Crystal  Case  Method  Remark  Result
a vacancy of O at the 180° domain wall on (110) in polar orthorhombic (Pca21) Hf0.5Zr0.5O2  with the tetragonal pattern reversed and the polar layers in register, cations ordered in planes that alternate along c, charge 0, defect at (0.25, 0.75, 0.25) of the non-polar parent's cell, 3-fold O site, one defect per 74 Å² of wall, wall moving with oxygen crossing the cation plane  r2SCAN+rVV10  not checked against measurements; depends on the cell's width  Ea for the wall step through the defect, easier direction 0.215 eV; Ea for the wall step through the defect, harder direction 0.456 eV; overall migration barrier of the domain wall past the defect in the easier direction 0.538 eV; ΔE_barrier for the DW to pass the defect, overall, harder direction 0.549 eV; pristine-wall migration barrier for the same area of wall 0.245 eV
180° domain wall on (21-30) in wurtzite-type GaN containing a N vacancy  IDB* model, kink interval 2½ cells, step mechanism: kink motion, charge: +1, wall area per defect: 87 Å²  HSE06 on r2SCAN+rVV10 geometries  not checked against measurements; uncorrected for its images' field, which can attract the wall  Ea for the wall step through the defect, easier direction 0.755 eV; Ea for the wall step through the defect, harder direction 0.755 eV; overall migration barrier of the domain wall past the defect in the easier direction 1.420 eV; ΔE_barrier for the DW to pass the defect, overall, harder direction 1.422 eV
substitutional nitrogen at the O site in the 180° polarization domain wall lying on (100) in Pca2_1 HfO2  with the tetragonal pattern reversed and the polar layers in register, charge -1, defect at (0.25, 0.75, 0.25) of the non-polar parent's cell, 3-fold O site, one defect per 51 Å² of wall, wall moving with oxygen crossing the cation plane  r2SCAN on r2SCAN+rVV10 geometries  not checked against measurements; uncorrected for its images' field, which can attract the wall  Ea for the wall step through the defect, easier direction 0.055 eV; Ea for the wall step through the defect, harder direction 0.261 eV; overall migration barrier of the domain wall past the defect in the easier direction 0.209 eV; ΔE_barrier for the DW to pass the defect, overall, harder direction 0.261 eV
substitutional zirconium at the Hf site in the 180° polarization domain wall lying on (010) in Pca2_1 HfO2  with the tetragonal pattern kept and the polar layers in register, at -1% biaxial strain across the polar axis, charge 0, defect at (0, 0, 0) of the non-polar parent's cell, one defect per 53 Å² of wall, wall moving with oxygen staying in its cation tetrahedron  LDA on r2SCAN+rVV10 geometries  not checked against measurements  Ea for the wall step through the defect, easier direction 0.092 eV; Ea for the wall step through the defect, harder direction 0.132 eV; overall migration barrier of the domain wall past the defect in the easier direction 0.163 eV; ΔE_barrier for the DW to pass the defect, overall, harder direction 0.167 eV; pristine-wall migration barrier for the same area of wall 0.128 eV
O vacancy at the 180° domain boundary on the (010) plane in polar Pca2₁ ZrO2  tetragonal order retained and polar layers in registry across the DW, defect charge 0, site (0.25, 0.75, 0.25) of the nonpolar reference cell, O site coordination 3, 1 defect/54 Å² of DW, DW propagation by intra-tetrahedral O displacement  r2SCAN on r2SCAN+rVV10 geometries  not checked against measurements  Ea for the wall step through the defect, easier direction 0.014 eV; Ea for the wall step through the defect, harder direction 0.136 eV; overall migration barrier of the domain wall past the defect in the easier direction 0.242 eV; ΔE_barrier for the DW to pass the defect, overall, harder direction 0.243 eV; pristine-wall migration barrier for the same area of wall 0.056 eV
Fe in place of Ti at the 180° domain wall on (100) in tetragonal PbTiO3  with a and b clamped to SrTiO3, charge -1, defect at (0.5, 0.5, 0.5) of the non-polar parent's cell, one defect per 65 Å² of wall, wall moving held flat  r2SCAN on r2SCAN+rVV10 geometries  not checked against measurements; uncorrected for its images' field, which can attract the wall  Ea for the wall step through the defect, easier direction 0.227 eV; Ea for the wall step through the defect, harder direction 0.229 eV; overall migration barrier of the domain wall past the defect in the easier direction 0.394 eV; ΔE_barrier for the DW to pass the defect, overall, harder direction 0.394 eV
niobium substituted for tantalum at the 180° domain wall on the (11-20) plane of LiTaO3 (space group R3c)  for the Y wall, with a charge-0 defect at (0.5, 0.5, 0.5) in rhombohedral coordinates of the non-polar parent and a wall defect density of 1 per 81 Å²  LDA on r2SCAN+rVV10 geometries  not checked against measurements  Ea for the wall step through the defect, easier direction 0.137 eV; Ea for the wall step through the defect, harder direction 0.137 eV; overall migration barrier of the domain wall past the defect in the easier direction 0.157 eV; ΔE_barrier for the DW to pass the defect, overall, harder direction 0.158 eV; pristine-wall migration barrier for the same area of wall 0.126 eV
C_N substitutional defect at the 180° DW on (21-30) in wz-AlN  IDB* model, kink interval 2½ cells, step mechanism: kink motion, charge: -1, wall area per defect: 123 Å²  PBEsol on r2SCAN+rVV10 geometries  not checked against measurements; uncorrected for its images' field, which can attract the wall  Ea for the wall step through the defect, easier direction 0.985 eV; Ea for the wall step through the defect, harder direction 0.985 eV; overall migration barrier of the domain wall past the defect in the easier direction 1.411 eV; ΔE_barrier for the DW to pass the defect, overall, harder direction 1.421 eV
Y in place of Hf at the head-to-tail 90° domain wall on (011) in polar orthorhombic (Pca21) Hf0.5Zr0.5O2  a twin that exchanges b and c, by the operation (a,c,b), cations ordered in planes that alternate along a, charge -1, defect at (0, 0, 0) of the non-polar parent's cell, one defect per 75 Å² of wall, wall moving with oxygen staying in its cation tetrahedron  r2SCAN on r2SCAN+rVV10 geometries  not checked against measurements; the periodic cell distorts the wall's potential step; uncorrected for its images' field, which can attract the wall  Ea for the wall step through the defect, easier direction 0.000 eV; Ea for the wall step through the defect, harder direction 0.190 eV; overall migration barrier of the domain wall past the defect in the easier direction 0.233 eV; ΔE_barrier for the DW to pass the defect, overall, harder direction 0.293 eV
Yb_Al substitutional defect at the 180° DW on (11-20) in wz-AlN  armchair inversion domain wall, charge state q = 0, areal defect density 1/(107 Å²), flat-wall motion  r2SCAN on r2SCAN+rVV10 geometries  not checked against measurements  Ea for the wall step through the defect, easier direction 1.868 eV; Ea for the wall step through the defect, harder direction 1.868 eV; overall migration barrier of the domain wall past the defect in the easier direction 2.156 eV; ΔE_barrier for the DW to pass the defect, overall, harder direction 2.156 eV; pristine-wall migration barrier for the same area of wall 2.048 eV
Y in place of Hf at the 180° domain wall on (100) in polar orthorhombic (Pca21) HfO2  with the tetragonal pattern kept and the polar layers in register, charge -1, defect at (0.5, 0, 0.5) of the non-polar parent's cell, one defect per 51 Å² of wall, wall moving with oxygen staying in its cation tetrahedron  HSE06 on r2SCAN+rVV10 geometries  not checked against measurements; the fixed cell favours places midway through a step; depends on the cell's width; uncorrected for its images' field, which can attract the wall  Ea for the wall step through the defect, easier direction 0.222 eV; Ea for the wall step through the defect, harder direction 0.225 eV; overall migration barrier of the domain wall past the defect in the easier direction 0.376 eV; ΔE_barrier for the DW to pass the defect, overall, harder direction 0.380 eV
Al in place of Hf paired with a vacancy of O at the 180° domain wall on (010) in polar orthorhombic (Pca21) Hf0.5Zr0.5O2  with the tetragonal pattern reversed and the polar layers in register, which is locally Pbca, cations ordered in planes that alternate along c, charge +1, defect at (0, 0, 0) and (-0.25, -0.25, 0.25) of the non-polar parent's cell, 3-fold O site, one defect per 53 Å² of wall, wall moving with oxygen crossing the cation plane  r2SCAN+rVV10  not checked against measurements; uncorrected for its images' field, which can attract the wall  Ea for the wall step through the defect, easier direction 0.469 eV; Ea for the wall step through the defect, harder direction 0.474 eV; overall migration barrier of the domain wall past the defect in the easier direction 1.007 eV; ΔE_barrier for the DW to pass the defect, overall, harder direction 1.042 eV